HSE06 on r2SCAN geometries predicts that an O atom (bonded to 4 In at 2.18 to 2.33 Å) in amorphous In-Ga oxide (In:Ga = 3:1) (defect-free, quenched sample 1) (remark: such values missed their lab check; a learned potential made the glass) has a C_Q (e²qQ/h) of ¹⁷O of 1.42 MHz. r2SCAN with semicore states predicts that an O atom (bonded to 2 In, 1 Ga and 1 Zn at 2.03 to 2.15 Å) in amorphous indium gallium zinc oxide with an atomic ratio of In:Ga:Zn = 2:1:1 (no defects, quench #1) (remark: such values missed their lab check; a learned potential made the glass) has a C_Q (e²qQ/h) of ¹⁷O of 2.69 MHz. LAK on r2SCAN geometries gives an O atom (bonded to 2 In and 1 Ga; 3.55 Å from the defect) at interstitial H (charge -1; as a hydroxyl; nearest metals Ga at 2.4 Å, Zn at 2.5 Å, Zn at 2.9 Å, Zn at 2.9 Å and Ga at 3.1 Å) in amorphous phase of InGaZnO4 (3 K/ps quench) (remark: such values missed their lab check; a learned potential made the glass; metals trap two of the electrons, and in HSE06 such forms are almost never as stable as charge +1) a C_Q (e²qQ/h) of ¹⁷O of 4.01 MHz. DFT-r2SCAN predicts that an O atom (bonded to 2 In and 1 Ga; 2.97 Å from the defect) at interstitial H (charge +1; as a hydroxyl; nearest metals In at 2.5 Å, In at 2.7 Å, Ga at 3.0 Å, In at 3.2 Å and In at 3.3 Å) in amorphous indium gallium zinc oxide with an atomic ratio of In:Ga:Zn = 1:4:1 (remark: such values missed their lab check; a learned potential made the glass) has a C_Q (e²qQ/h) of ¹⁷O of 4.44 MHz and a quadrupole asymmetry parameter η of 0.58. r2SCAN with semicore states predicts that an O atom (bonded to 4 In at 2.15 to 2.37 Å) in amorphous In2O3 (no defects, quench #4) (remark: such values missed their lab check; a learned potential made the glass) has a C_Q (e²qQ/h) of ¹⁷O of -1.62 MHz. DFT-r2SCAN predicts that an O atom (bonded to 2 In and 2 Zn; 3.84 Å from the defect) at interstitial H (charge -1; as a hydroxyl; nearest metals Ga at 2.5 Å, In at 2.6 Å, In at 2.7 Å, Ga at 2.8 Å and In at 3.1 Å) in amorphous indium gallium zinc oxide with an atomic ratio of In:Ga:Zn = 4:1:1 (remark: such values missed their lab check; a learned potential made the glass; metals trap two of the electrons, and in HSE06 such forms are almost never as stable as charge +1; includes a lasting rearrangement of the glass) has a C_Q (e²qQ/h) of ¹⁷O of 3.39 MHz and a quadrupole asymmetry parameter η of 0.43. LAK on r2SCAN geometries predicts that an O atom (bonded to 2 In and 1 Ga; 2.56 Å from the defect) at interstitial H (charge -1; as H on metal; nearest metals In at 1.9 Å, In at 2.0 Å, Ga at 2.6 Å, In at 2.9 Å and Ga at 3.4 Å) in amorphous oxide of In and Ga in the atomic ratio 1:1 (remark: such values missed their lab check; a learned potential made the glass; usually not the lowest form at this charge; includes a lasting rearrangement of the glass) has a C_Q (e²qQ/h) of ¹⁷O of 5.24 MHz. DFT-r2SCAN gives an O atom (bonded to 1 In, 1 Ga and 2 Zn; 3.07 Å from the defect) at interstitial H (charge +1; as a hydroxyl; nearest metals Ga at 2.4 Å, Zn at 2.6 Å, Zn at 2.8 Å, Ga at 2.8 Å and In at 3.0 Å) in amorphous In-Ga-Zn oxide (In:Ga:Zn = 1:1:2) (remark: such values missed their lab check; a learned potential made the glass) a C_Q (e²qQ/h) of ¹⁷O of -2.95 MHz and a quadrupole asymmetry parameter η of 0.84. DFT-r2SCAN predicts that an O atom (bonded to 2 Ga and 1 Zn; 3.47 Å from the defect) at interstitial H (charge +1; as a hydroxyl; nearest metals Ga at 2.3 Å, Zn at 2.6 Å, Ga at 2.9 Å, In at 3.1 Å and Ga at 3.2 Å) in amorphous indium gallium zinc oxide with an atomic ratio of In:Ga:Zn = 2:2:1 (remark: such values missed their lab check; a learned potential made the glass; includes a lasting rearrangement of the glass; the sign means little, as η is near 1) has a C_Q (e²qQ/h) of ¹⁷O of 5.24 MHz and a quadrupole asymmetry parameter η of 0.90.